Relaxed structures from a DFT study of Mg on Si's site at the Si core of the basal 30° Shockley partial in SiC (P63mc)

They can include metastable forms and reference structures, such as a clean host or a free molecule. Learned potentials proposed many of the starting structures, and made any amorphous part.

The defect in the dipole's cell (C448MgSi447), relaxed in r2SCAN:
896
Lattice="19.1785 -20.1684 -0.681 18.2296 20.1684 0.7312 0 0 12.3107" pbc="T T T"
C 20.705 -0.313 0.034
C 25.889 -0.313 0.033
Si 17.144 0.312 0.043
Si 20.816 -2.202 0.148
C 15.394 -0.33 0.095
Si 11.868 0.265 0.05
C 17.274 -17.957 0.18
Si 20.837 -17.332 0.187
C 20.889 -15.442 0.242
C 20.895 -5.355 0.25
Si 19.104 -4.73 0.236
C 19.05 -2.834 0.169
C 24.424 -2.822 0.206
Si 15.49 -2.219 0.199
Si 26.202 -2.126 0.231
C 15.556 -15.433 0.275
Si 19.115 -14.808 0.251
C 19.142 -12.913 0.285
C 24.502 -12.928 0.312
Si 15.587 -12.287 0.32
Si 20.926 -12.29 0.288
C 15.593 -10.402 0.323
C 20.932 -10.399 0.302
Si 17.37 -9.771 0.301
Si 22.714 -9.764 0.324
C 17.362 -7.879 0.287
C 22.705 -7.864 0.32
Si 15.583 -7.26 0.3
Si 20.918 -7.246 0.288
C 15.562 -5.375 0.275
Si 13.782 -4.755 0.314
Si 24.467 -4.705 0.288
C 13.741 -2.862 0.279
Si 10.249 -2.318 0.338
C 13.808 -12.902 0.36
C 10.258 -10.389 0.428
C 26.288 -10.406 0.384
Si 12.037 -9.773 0.374
Si 28.071 -9.771 0.449
C 12.033 -7.891 0.357
Si 10.253 -7.285 0.418
Si 26.284 -7.216 0.392
C 10.249 -5.413 0.422
C 26.277 -5.306 0.362
C 28.066 -7.86 0.474
Si 8.479 -4.785 0.496
Si 29.892 -4.71 0.54
C 8.486 -2.906 0.535
C 31.672 -5.355 0.589
C 29.938 -2.824 0.604
Si 4.998 -2.222 0.647
Si 8.667 0.248 0.591
C 3.22 -2.844 0.66
Si 31.747 -2.188 0.677
C 5.075 -0.328 0.745
C 31.883 -0.294 0.83
Si 3.326 0.312 0.771
Si 30.131 0.348 0.809
Si 35.426 0.321 0.825
C 3.427 2.203 0.867
Si 7.051 2.787 0.935
Si 33.745 2.846 0.945
C 8.848 2.114 0.989
C 30.216 2.239 1.001
C 7.091 4.684 0.994
Si 5.304 5.337 0.961
Si 7.112 7.859 1.039
Si 28.49 2.948 1.095
Si 10.698 5.296 1.122
Si 32.021 5.377 1.059
C 10.69 7.211 1.123
C 28.493 4.819 1.177
Si 26.713 5.419 1.244
C 26.71 7.299 1.238
Si 12.473 7.852 1.206
Si 28.489 7.906 1.174
C 12.465 9.752 1.215
Si 24.926 10.401 1.229
C 24.928 12.282 1.224
Si 12.472 12.92 1.243
C 24.988 2.266 1.333
C 12.498 4.683 1.261
C 23.177 4.759 1.333
Si 16.077 5.35 1.332
C 16.052 7.246 1.286
C 21.382 7.267 1.315
Si 17.828 7.877 1.307
Si 23.152 7.9 1.289
C 17.818 9.766 1.293
C 23.149 9.779 1.269
Si 14.249 10.389 1.26
Si 19.596 10.4 1.294
C 14.253 12.289 1.278
C 19.603 12.293 1.299
Si 17.827 12.915 1.306
Si 23.158 12.909 1.27
C 17.852 14.805 1.334
C 23.174 14.792 1.299
Si 16.08 15.438 1.331
Si 21.41 15.431 1.334
C 14.341 2.19 1.429
C 19.704 2.216 1.443
Si 12.524 2.786 1.357
Si 17.916 2.838 1.438
Si 23.217 2.872 1.388
C 17.865 4.727 1.366
Si 21.401 5.376 1.352
C 16.132 17.334 1.389
Si 17.923 17.964 1.408
Si 25.059 0.373 1.473
C 18.006 19.859 1.486
C 18.056 -0.322 1.587
C 23.332 -0.294 1.582
Si 14.452 0.298 1.607
Si 19.802 0.321 1.555
C 19.934 -17.959 1.711
Si 18.17 -17.327 1.727
C 16.392 -2.846 1.738
C 21.726 -2.824 1.711
Si 18.148 -2.211 1.696
Si 23.497 -2.184 1.706
C 12.663 -0.352 1.698
C 18.218 -15.438 1.784
Si 16.45 -14.803 1.813
Si 21.794 -14.815 1.791
C 16.473 -12.911 1.849
C 21.82 -12.916 1.825
Si 18.253 -12.289 1.83
Si 23.607 -12.295 1.848
C 18.261 -10.401 1.838
Si 20.039 -9.768 1.838
C 14.695 -7.88 1.848
C 20.03 -7.872 1.828
Si 18.248 -7.253 1.819
C 18.225 -5.365 1.786
C 23.577 -5.343 1.829
Si 16.44 -4.739 1.797
Si 21.78 -4.72 1.784
C 27.184 -2.742 1.838
Si 12.828 -2.234 1.81
Si 12.926 -12.273 1.91
C 12.929 -10.396 1.905
C 23.61 -10.398 1.869
Si 14.703 -9.77 1.865
Si 25.394 -9.763 1.914
C 25.387 -7.852 1.922
Si 12.913 -7.265 1.884
Si 23.596 -7.236 1.866
C 12.894 -5.379 1.869
Si 11.113 -4.758 1.945
Si 27.18 -4.668 1.909
Si 9.364 -9.773 1.975
C 9.362 -7.897 1.962
Si 7.589 -7.275 2.022
Si 28.963 -7.23 2.032
C 7.598 -5.4 2.045
C 28.968 -5.327 2.047
C 11.067 -2.832 1.952
Si 5.838 -4.75 2.103
Si 32.58 -4.722 2.149
Si 7.665 -2.259 2.116
Si 29.013 -2.179 2.108
C 5.876 -2.856 2.16
C 32.632 -2.825 2.212
Si 2.349 -2.208 2.21
C 7.828 -0.367 2.194
Si 34.431 -2.201 2.254
C 2.422 -0.314 2.287
C 29.155 -0.274 2.333
Si 0.67 0.319 2.307
Si 6.027 0.287 2.274
C 34.524 -0.305 2.353
Si 32.766 0.333 2.373
C 6.127 2.174 2.441
Si 4.346 2.82 2.424
C 32.85 2.222 2.48
Si 31.098 2.864 2.536
C 4.396 4.713 2.483
Si 27.577 0.537 2.634
Si 9.781 2.727 2.62
C 9.792 4.645 2.625
C 31.129 4.752 2.604
Si 8.001 5.308 2.557
C 8.008 7.22 2.583
C 27.591 2.335 2.687
Si 29.374 5.421 2.688
C 29.379 7.299 2.705
Si 9.793 7.848 2.652
C 9.787 9.753 2.678
Si 11.569 10.391 2.744
Si 25.821 2.925 2.839
C 25.825 4.792 2.809
Si 13.395 5.329 2.802
C 13.375 7.23 2.761
C 24.043 7.284 2.827
Si 15.154 7.866 2.812
Si 25.818 7.905 2.78
C 15.144 9.759 2.806
C 20.485 9.772 2.832
C 25.815 9.779 2.761
Si 16.925 10.395 2.829
Si 22.262 10.404 2.812
C 11.568 12.298 2.768
C 16.931 12.291 2.84
C 22.267 12.292 2.812
Si 15.152 12.915 2.826
Si 20.495 12.916 2.838
C 11.607 2.135 2.899
C 15.191 4.713 2.872
C 20.525 4.738 2.904
Si 18.744 5.362 2.898
Si 24.05 5.4 2.854
C 18.72 7.256 2.854
Si 20.492 7.886 2.851
C 15.177 14.808 2.855
C 20.516 14.802 2.867
Si 18.749 15.436 2.882
C 18.796 17.33 2.937
C 17.037 2.206 2.986
C 22.35 2.233 2.951
Si 15.239 2.824 2.957
Si 20.572 2.85 2.968
C 15.403 -0.334 3.139
C 20.688 -0.312 3.117
C 26.029 -0.268 3.082
Si 17.148 0.311 3.101
Si 22.43 0.337 3.081
C 19.046 -2.835 3.249
Si 20.81 -2.2 3.228
C 17.273 -17.955 3.255
Si 20.839 -17.332 3.262
C 20.89 -15.442 3.319
Si 19.117 -14.808 3.328
C 15.563 -5.375 3.35
C 20.894 -5.355 3.329
Si 19.102 -4.73 3.315
C 13.742 -2.867 3.336
C 24.437 -2.795 3.283
Si 15.491 -2.222 3.264
Si 26.224 -2.155 3.314
Si 11.792 0.255 3.299
C 15.557 -15.431 3.351
C 13.809 -12.902 3.436
C 19.143 -12.913 3.363
C 24.5 -12.925 3.389
Si 15.588 -12.286 3.395
Si 20.927 -12.29 3.365
C 15.593 -10.402 3.397
C 20.932 -10.399 3.38
Si 17.37 -9.771 3.378
Si 22.714 -9.766 3.402
C 12.033 -7.891 3.434
C 17.362 -7.879 3.363
C 22.704 -7.866 3.4
Si 15.583 -7.261 3.378
Si 20.917 -7.246 3.366
C 26.277 -5.308 3.443
Si 13.783 -4.758 3.386
Si 24.472 -4.699 3.366
C 10.256 -10.387 3.505
C 26.288 -10.406 3.462
Si 12.037 -9.773 3.45
Si 28.07 -9.772 3.528
Si 10.253 -7.286 3.486
Si 26.283 -7.218 3.472
C 10.248 -5.415 3.493
C 28.065 -7.86 3.553
Si 8.476 -4.79 3.584
Si 29.886 -4.698 3.613
C 8.474 -2.917 3.645
Si 10.229 -2.316 3.599
C 31.667 -5.347 3.665
C 3.221 -2.844 3.732
C 29.919 -2.788 3.667
Si 5 -2.221 3.716
Si 31.738 -2.19 3.749
C 5.085 -0.327 3.788
Si 3.332 0.312 3.827
Si 8.595 0.262 3.84
C 31.829 -0.291 3.888
Si 35.426 0.323 3.898
C 3.43 2.202 3.942
Si 30.084 0.373 3.959
Si 7.037 2.802 4.02
Si 33.744 2.85 4.02
Si 5.301 5.342 4.039
C 8.813 2.138 4.085
C 30.197 2.249 4.081
C 7.083 4.694 4.073
Si 32.023 5.377 4.135
Si 7.111 7.858 4.117
C 10.219 -0.507 4.161
Si 28.472 2.935 4.225
C 28.481 4.8 4.237
Si 10.7 5.296 4.197
C 10.691 7.21 4.199
Si 28.488 7.91 4.249
C 12.503 4.688 4.332
Si 26.708 5.419 4.326
C 26.71 7.296 4.314
Si 12.473 7.852 4.283
C 12.465 9.752 4.292
C 23.149 9.778 4.346
Si 14.248 10.39 4.338
Si 24.926 10.401 4.306
C 24.929 12.283 4.3
Si 12.469 12.924 4.32
Si 23.159 12.91 4.345
C 24.987 2.261 4.415
Si 12.537 2.796 4.429
C 17.863 4.725 4.445
C 23.18 4.757 4.412
Si 16.075 5.349 4.411
Si 21.402 5.376 4.429
C 16.052 7.245 4.364
C 21.383 7.267 4.392
Si 17.827 7.877 4.386
Si 23.154 7.899 4.367
C 17.817 9.766 4.371
Si 19.596 10.4 4.372
C 14.251 12.292 4.356
C 19.603 12.293 4.377
Si 17.827 12.915 4.384
C 17.852 14.805 4.412
C 23.174 14.793 4.372
Si 16.081 15.438 4.408
Si 21.41 15.432 4.409
C 14.357 2.191 4.501
C 19.702 2.216 4.524
Si 17.913 2.836 4.517
Si 23.213 2.87 4.468
C 16.134 17.333 4.464
Si 17.924 17.964 4.485
C 23.345 -0.293 4.625
Si 19.792 0.32 4.636
Si 25.076 0.373 4.566
C 18.006 19.859 4.564
C 18.038 -0.32 4.67
Si 14.537 0.298 4.67
C 19.938 -17.959 4.787
Si 18.172 -17.327 4.802
C 16.381 -2.842 4.817
C 21.728 -2.823 4.785
Si 18.141 -2.209 4.775
Si 23.497 -2.18 4.785
C 12.847 -0.367 4.755
C 18.22 -15.438 4.861
Si 16.451 -14.802 4.89
Si 21.791 -14.811 4.87
C 16.473 -12.909 4.926
C 21.818 -12.914 4.903
Si 18.254 -12.288 4.907
Si 23.607 -12.295 4.927
C 18.26 -10.401 4.916
C 23.61 -10.398 4.948
Si 14.708 -9.776 4.943
Si 20.039 -9.768 4.916
C 14.706 -7.893 4.925
C 20.029 -7.872 4.906
Si 18.246 -7.252 4.897
Si 23.596 -7.234 4.942
C 12.928 -5.418 4.946
C 18.221 -5.364 4.865
C 23.579 -5.338 4.904
Si 16.435 -4.737 4.875
Si 21.78 -4.719 4.861
C 27.189 -2.739 4.917
Si 12.873 -2.261 4.885
Si 12.926 -12.273 4.985
C 12.929 -10.395 4.982
Si 25.393 -9.763 4.992
C 9.365 -7.889 5.04
C 25.386 -7.851 5.001
Si 12.93 -7.285 4.961
Si 11.154 -4.837 5.019
Si 27.184 -4.667 4.99
C 11.167 -3.008 5.021
Si 9.365 -9.768 5.053
Si 7.588 -7.277 5.101
Si 28.964 -7.228 5.108
C 7.59 -5.404 5.125
C 28.972 -5.321 5.122
Si 5.828 -4.755 5.182
Si 32.58 -4.722 5.225
C 5.844 -2.869 5.24
Si 7.602 -2.251 5.198
Si 29.016 -2.152 5.208
C 32.632 -2.824 5.281
Si 2.356 -2.209 5.287
Si 34.432 -2.201 5.325
C 7.615 -0.358 5.294
C 2.442 -0.313 5.362
C 34.52 -0.304 5.414
Si 0.681 0.318 5.38
Si 5.93 0.303 5.365
Si 32.765 0.335 5.438
C 29.147 -0.256 5.47
C 6.102 2.188 5.522
C 32.847 2.224 5.549
Si 4.335 2.832 5.504
Si 31.098 2.87 5.621
C 4.389 4.72 5.561
Si 8.003 5.309 5.635
Si 9.8 2.74 5.687
C 9.797 4.652 5.702
C 31.128 4.755 5.678
C 8.009 7.221 5.661
Si 9.793 7.847 5.73
C 27.588 2.374 5.776
Si 29.372 5.421 5.758
C 13.374 7.228 5.84
C 29.378 7.297 5.774
C 9.787 9.753 5.756
C 25.816 9.781 5.838
Si 11.569 10.391 5.821
C 11.569 12.3 5.845
C 10.244 -0.515 5.901
Si 25.833 2.933 5.919
C 25.821 4.8 5.888
Si 13.393 5.325 5.883
Si 24.05 5.403 5.934
C 18.722 7.256 5.932
C 24.042 7.286 5.905
Si 15.153 7.865 5.89
Si 20.494 7.886 5.929
Si 25.818 7.906 5.859
C 15.143 9.759 5.884
C 20.486 9.771 5.909
Si 16.925 10.395 5.907
Si 22.262 10.404 5.889
C 16.931 12.291 5.917
C 22.269 12.293 5.889
Si 15.152 12.916 5.904
Si 20.496 12.916 5.915
C 15.177 14.808 5.931
C 20.519 14.803 5.944
C 11.638 2.154 5.959
C 22.358 2.23 6.031
Si 15.235 2.823 6.038
Si 20.576 2.848 6.047
C 15.189 4.713 5.953
C 20.528 4.737 5.981
Si 18.746 5.361 5.975
Si 18.751 15.437 5.959
C 18.801 17.331 6.013
C 25.942 -0.285 6.097
Si 27.584 0.556 6.141
C 17.034 2.206 6.069
C 20.706 -0.312 6.191
Si 11.868 0.265 6.206
Si 17.143 0.312 6.199
Si 22.453 0.336 6.151
C 17.274 -17.955 6.328
Si 20.837 -17.332 6.341
C 19.05 -2.834 6.325
Si 20.815 -2.201 6.305
C 15.394 -0.33 6.251
C 15.556 -15.43 6.425
C 20.889 -15.442 6.397
Si 19.115 -14.808 6.407
C 19.142 -12.913 6.441
Si 20.926 -12.29 6.444
C 17.362 -7.878 6.442
Si 20.918 -7.245 6.444
C 15.562 -5.375 6.431
C 20.895 -5.354 6.407
Si 19.103 -4.729 6.392
Si 24.47 -4.7 6.444
C 13.741 -2.862 6.435
C 24.429 -2.802 6.36
Si 15.49 -2.219 6.355
Si 26.206 -2.144 6.379
C 13.809 -12.899 6.512
C 24.502 -12.928 6.467
Si 15.587 -12.286 6.474
C 15.594 -10.402 6.478
C 20.933 -10.398 6.458
C 26.288 -10.405 6.54
Si 12.037 -9.772 6.53
Si 17.37 -9.771 6.456
Si 22.714 -9.764 6.48
C 12.033 -7.891 6.512
C 22.705 -7.863 6.478
Si 15.583 -7.26 6.456
C 26.278 -5.303 6.522
Si 13.781 -4.755 6.47
Si 10.249 -2.318 6.494
C 10.257 -10.387 6.58
Si 28.071 -9.77 6.604
C 28.066 -7.858 6.629
Si 10.253 -7.285 6.573
Si 26.284 -7.215 6.55
C 10.249 -5.413 6.578
C 31.672 -5.35 6.742
Si 8.479 -4.784 6.651
Si 29.894 -4.7 6.689
C 8.486 -2.906 6.69
C 29.939 -2.8 6.738
Si 8.667 0.247 6.747
C 3.22 -2.844 6.816
Si 4.998 -2.221 6.802
Si 31.756 -2.191 6.826
C 5.075 -0.327 6.9
Si 3.327 0.312 6.926
C 31.887 -0.295 6.959
Si 35.43 0.323 6.967
Si 30.154 0.351 7.031
C 3.427 2.202 7.022
C 8.848 2.114 7.144
Si 7.051 2.787 7.091
Si 33.745 2.851 7.095
C 7.091 4.684 7.149
Si 5.304 5.337 7.116
C 30.207 2.247 7.159
Si 32.022 5.38 7.213
Si 7.112 7.859 7.195
Si 28.487 2.978 7.297
C 28.494 4.832 7.314
Si 10.698 5.296 7.278
C 10.69 7.211 7.279
Si 28.489 7.909 7.326
C 12.498 4.683 7.416
Si 26.712 5.422 7.406
C 16.053 7.246 7.441
C 26.71 7.299 7.392
Si 12.473 7.852 7.361
Si 23.154 7.898 7.446
C 12.465 9.753 7.37
C 17.818 9.766 7.448
C 23.149 9.777 7.424
Si 14.248 10.39 7.416
Si 19.596 10.4 7.449
Si 24.926 10.401 7.385
C 14.253 12.291 7.433
C 24.928 12.282 7.379
Si 12.472 12.923 7.398
Si 23.158 12.909 7.425
C 25.002 2.255 7.495
Si 12.524 2.786 7.513
Si 23.224 2.866 7.55
C 17.865 4.726 7.521
C 23.183 4.754 7.491
Si 16.077 5.35 7.488
Si 21.404 5.374 7.509
C 21.384 7.265 7.47
Si 17.828 7.877 7.463
C 19.603 12.293 7.454
Si 17.827 12.915 7.461
C 17.853 14.805 7.488
C 23.174 14.792 7.454
Si 16.081 15.439 7.484
Si 21.41 15.431 7.489
C 16.134 17.334 7.538
C 14.34 2.19 7.585
C 19.705 2.216 7.6
Si 17.917 2.838 7.594
Si 17.924 17.964 7.56
C 18.009 19.86 7.633
C 18.058 -0.322 7.744
C 23.353 -0.297 7.722
Si 19.805 0.321 7.711
Si 25.083 0.361 7.652
Si 14.451 0.298 7.763
C 19.933 -17.959 7.865
Si 18.169 -17.328 7.88
C 18.217 -15.439 7.939
Si 21.794 -14.815 7.947
C 18.224 -5.365 7.942
Si 21.781 -4.719 7.94
C 16.393 -2.846 7.894
C 21.73 -2.822 7.866
Si 18.149 -2.21 7.852
Si 23.503 -2.184 7.869
C 12.662 -0.352 7.854
Si 16.448 -14.804 7.968
C 16.472 -12.911 8.004
C 21.82 -12.916 7.98
Si 18.253 -12.289 7.985
Si 23.607 -12.295 8.004
C 18.26 -10.401 7.994
C 23.61 -10.398 8.024
Si 14.704 -9.769 8.021
Si 20.039 -9.768 7.994
C 14.695 -7.879 8.003
C 20.03 -7.872 7.983
Si 12.914 -7.265 8.039
Si 18.247 -7.253 7.975
Si 23.597 -7.232 8.022
C 12.894 -5.379 8.024
C 23.581 -5.335 7.985
Si 16.44 -4.739 7.952
C 27.208 -2.719 7.987
Si 12.828 -2.234 7.966
Si 12.928 -12.269 8.063
C 12.93 -10.393 8.059
Si 9.365 -9.773 8.13
Si 25.394 -9.762 8.07
C 9.362 -7.898 8.117
C 25.388 -7.849 8.079
Si 11.113 -4.758 8.1
Si 27.191 -4.657 8.066
C 11.067 -2.832 8.107
Si 7.589 -7.276 8.178
Si 28.965 -7.228 8.184
C 7.598 -5.4 8.2
C 28.975 -5.324 8.197
Si 5.838 -4.75 8.259
Si 32.584 -4.724 8.304
C 5.876 -2.856 8.316
Si 7.665 -2.259 8.271
Si 29.063 -2.164 8.287
C 7.827 -0.367 8.35
C 32.641 -2.827 8.36
Si 2.348 -2.208 8.365
Si 34.439 -2.2 8.403
C 2.421 -0.314 8.441
Si 6.026 0.287 8.43
C 34.548 -0.305 8.49
Si 0.669 0.319 8.46
Si 32.8 0.335 8.515
Si 27.664 0.555 8.508
C 29.304 -0.295 8.569
C 6.126 2.174 8.597
C 32.858 2.226 8.625
Si 4.345 2.819 8.58
C 4.395 4.713 8.638
Si 31.104 2.868 8.703
Si 8.001 5.308 8.713
C 8.009 7.22 8.739
Si 9.781 2.727 8.775
C 9.792 4.645 8.78
C 31.132 4.758 8.754
Si 29.38 5.435 8.84
Si 9.793 7.848 8.807
C 9.787 9.754 8.833
C 27.634 2.376 8.865
C 13.376 7.23 8.916
C 29.382 7.309 8.852
Si 25.819 7.906 8.938
C 25.816 9.779 8.915
Si 11.57 10.391 8.899
C 11.57 12.299 8.923
Si 25.858 2.916 9.006
C 15.191 4.713 9.027
C 25.831 4.79 8.966
Si 13.396 5.329 8.957
Si 24.057 5.398 9.013
C 18.721 7.256 9.009
C 24.044 7.283 8.983
Si 15.154 7.866 8.967
Si 20.493 7.885 9.006
C 15.144 9.759 8.961
C 20.486 9.771 8.987
Si 16.926 10.394 8.984
Si 22.262 10.404 8.967
C 16.932 12.291 8.995
C 22.267 12.292 8.966
Si 15.153 12.915 8.982
Si 20.495 12.916 8.993
C 15.18 14.807 9.009
C 20.516 14.802 9.022
Si 18.748 15.436 9.037
C 11.607 2.135 9.055
C 17.037 2.206 9.141
C 22.358 2.23 9.108
Si 15.239 2.824 9.112
Si 20.577 2.848 9.124
C 20.527 4.736 9.059
Si 18.745 5.361 9.053
C 18.794 17.331 9.091
C 26.092 -0.236 9.235
Si 22.446 0.336 9.234
C 15.403 -0.334 9.295
C 20.7 -0.312 9.269
Si 17.149 0.311 9.256
C 17.275 -17.957 9.41
Si 20.837 -17.333 9.418
C 19.049 -2.834 9.404
C 24.453 -2.785 9.438
Si 15.491 -2.222 9.42
Si 20.814 -2.2 9.384
C 15.556 -15.433 9.506
C 20.889 -15.443 9.475
Si 19.115 -14.809 9.484
C 19.142 -12.914 9.518
C 24.5 -12.925 9.545
Si 20.926 -12.29 9.521
C 20.932 -10.399 9.535
Si 17.37 -9.771 9.534
C 17.362 -7.879 9.518
Si 15.583 -7.26 9.533
Si 20.918 -7.246 9.521
C 15.563 -5.375 9.505
C 20.894 -5.355 9.484
Si 13.783 -4.758 9.542
Si 19.103 -4.729 9.47
Si 24.48 -4.691 9.522
C 13.742 -2.867 9.491
Si 26.249 -2.126 9.47
Si 11.792 0.255 9.454
C 13.808 -12.9 9.591
Si 15.586 -12.286 9.551
C 15.594 -10.402 9.553
C 26.288 -10.405 9.617
Si 12.038 -9.773 9.606
Si 22.714 -9.765 9.557
C 12.034 -7.891 9.589
C 22.704 -7.865 9.554
Si 10.253 -7.286 9.641
Si 26.286 -7.212 9.627
C 10.248 -5.415 9.648
C 26.284 -5.299 9.598
C 10.258 -10.388 9.661
Si 28.071 -9.77 9.682
C 28.067 -7.858 9.706
Si 8.476 -4.79 9.74
C 31.677 -5.357 9.82
Si 29.899 -4.711 9.767
C 8.474 -2.917 9.801
C 29.953 -2.829 9.816
Si 10.229 -2.316 9.754
C 3.22 -2.844 9.887
Si 5 -2.221 9.871
Si 31.763 -2.185 9.904
C 5.083 -0.327 9.944
C 31.936 -0.293 10.026
Si 3.33 0.312 9.983
Si 8.594 0.262 9.996
Si 30.192 0.336 10.108
Si 35.429 0.321 10.054
C 3.429 2.202 10.097
C 8.813 2.138 10.24
C 30.227 2.244 10.237
Si 7.037 2.802 10.176
Si 33.746 2.847 10.176
C 7.083 4.694 10.228
Si 5.301 5.342 10.194
C 10.218 -0.507 10.317
Si 32.021 5.378 10.292
Si 7.112 7.859 10.272
Si 28.496 2.963 10.394
C 28.502 4.835 10.38
Si 10.7 5.296 10.352
C 10.691 7.211 10.355
Si 12.473 7.852 10.438
Si 28.49 7.907 10.406
C 12.465 9.752 10.447
C 12.503 4.688 10.487
Si 26.718 5.42 10.484
C 16.052 7.245 10.519
C 21.383 7.267 10.548
C 26.711 7.3 10.469
Si 17.827 7.876 10.541
Si 23.153 7.9 10.522
C 17.818 9.765 10.526
C 23.149 9.779 10.5
Si 14.249 10.389 10.493
Si 19.596 10.4 10.527
Si 24.927 10.401 10.462
C 14.255 12.289 10.511
C 19.603 12.293 10.532
C 24.929 12.283 10.456
Si 12.474 12.92 10.476
Si 17.827 12.916 10.539
Si 23.158 12.91 10.5
C 23.174 14.793 10.527
C 24.998 2.26 10.574
Si 12.537 2.796 10.584
Si 23.227 2.869 10.626
C 17.864 4.725 10.599
C 23.181 4.756 10.567
Si 16.076 5.348 10.566
Si 21.404 5.375 10.585
C 17.852 14.805 10.567
Si 16.081 15.439 10.564
Si 21.41 15.432 10.564
C 16.133 17.334 10.62
Si 17.923 17.964 10.641
C 14.357 2.191 10.656
C 19.703 2.215 10.677
Si 17.914 2.835 10.671
C 18.008 19.859 10.719
C 18.041 -0.32 10.824
C 23.352 -0.297 10.78
Si 14.537 0.298 10.825
Si 19.797 0.32 10.789
Si 25.088 0.366 10.754
C 19.936 -17.96 10.944
C 21.732 -2.823 10.939
Si 18.142 -2.209 10.929
Si 23.506 -2.185 10.945
C 12.847 -0.366 10.91
Si 18.171 -17.33 10.96
C 18.218 -15.44 11.017
Si 16.449 -14.805 11.047
Si 21.79 -14.812 11.025
C 18.221 -5.364 11.019
Si 16.436 -4.737 11.031
Si 21.783 -4.72 11.016
C 16.382 -2.842 10.972
Si 12.873 -2.261 11.04
C 16.472 -12.911 11.082
C 21.818 -12.914 11.058
Si 12.925 -12.273 11.143
Si 18.253 -12.289 11.063
Si 23.607 -12.295 11.082
C 12.929 -10.395 11.138
C 18.26 -10.401 11.071
C 23.61 -10.398 11.102
Si 14.708 -9.776 11.098
Si 20.039 -9.769 11.071
Si 25.394 -9.762 11.147
C 14.706 -7.893 11.081
C 20.029 -7.872 11.061
Si 12.93 -7.285 11.117
Si 18.246 -7.253 11.052
Si 23.597 -7.234 11.095
C 12.928 -5.418 11.102
C 23.581 -5.341 11.055
Si 27.191 -4.651 11.147
C 27.21 -2.719 11.077
Si 9.366 -9.77 11.209
C 9.365 -7.89 11.196
C 25.388 -7.851 11.154
Si 11.154 -4.837 11.174
C 11.167 -3.008 11.177
Si 7.588 -7.277 11.257
Si 28.965 -7.227 11.263
C 7.59 -5.405 11.28
C 28.974 -5.325 11.278
Si 5.828 -4.756 11.337
Si 32.581 -4.724 11.383
C 5.843 -2.869 11.395
C 32.634 -2.827 11.445
Si 7.602 -2.251 11.353
Si 2.355 -2.209 11.443
Si 29.084 -2.154 11.352
C 7.615 -0.358 11.45
Si 34.433 -2.201 11.487
C 2.44 -0.313 11.519
Si 0.678 0.317 11.539
Si 5.929 0.303 11.52
C 29.416 -0.365 11.572
C 34.537 -0.307 11.583
Si 32.783 0.327 11.604
Mg 27.604 0.469 11.608
C 6.102 2.188 11.677
C 32.859 2.22 11.711
Si 4.334 2.831 11.66
C 4.389 4.72 11.716
Si 9.8 2.74 11.843
Si 31.107 2.865 11.772
C 31.131 4.755 11.837
Si 8.003 5.309 11.79
C 8.009 7.221 11.816
C 27.615 2.479 11.919
C 9.798 4.652 11.857
Si 29.372 5.42 11.919
C 29.379 7.298 11.936
Si 9.793 7.848 11.885
C 9.787 9.753 11.911
C 25.812 4.813 12.043
Si 13.393 5.325 12.038
C 13.374 7.228 11.995
Si 15.154 7.865 12.045
Si 25.818 7.905 12.014
C 15.144 9.758 12.039
C 25.816 9.781 11.994
Si 11.57 10.391 11.977
Si 22.262 10.404 12.044
C 11.57 12.298 12.001
C 22.268 12.293 12.044
C 10.244 -0.515 12.056
C 11.638 2.154 12.114
Si 25.873 2.935 12.069
C 15.189 4.713 12.108
C 20.527 4.737 12.136
Si 18.745 5.361 12.13
Si 24.05 5.409 12.088
C 18.721 7.256 12.087
C 24.039 7.292 12.06
Si 20.493 7.886 12.083
C 20.486 9.772 12.065
Si 16.925 10.394 12.062
C 16.932 12.291 12.073
Si 15.153 12.915 12.059
Si 20.496 12.916 12.071
C 15.178 14.807 12.088
C 20.518 14.803 12.1
Si 18.75 15.437 12.115
C 17.034 2.206 12.223
C 22.356 2.229 12.183
Si 15.235 2.823 12.193
Si 20.576 2.848 12.2
C 18.798 17.331 12.17
Si 22.453 0.335 12.31
